First-principles data

SiC2O6 (C222) was studied in MACE-MPA-0 (machine-learned potential) (remark: doubtful: the cell and its end members may not have kept one structure), where its energy of mixing from SiO2 and CO2 in the P6222 structure equals -34.90 meV/atom.
The (10-10) surface of Ta2NbN3 (P-62m) (9.0 Å film) was studied in GGA-PBE, where its density of states within about 0.2 eV of the Fermi level equals 0.495 states/eV per atom.
Within GGA-PBE, ordered Sn0.5Si1.5GeC (R3m) is found to have an energy of formation of 0.42 eV per atom.
ZrTa3C4 (010) (P2_1/m) (6.4 Å film) was studied in r²SCAN, where its work function equals 3.88 eV.